| Crystal | Symmetry | Theory | net spin moment [μB per atom] |
|---|---|---|---|
| rhombohedral VMnN2 | #166 | DFT-PBE | 0.83 |